{"formula": "cubic HfZrAl4", "sg": "F-43m", "xc": "SCAN", "density of states within about 0.2 eV of the Fermi level [states/eV per atom]": 0.323}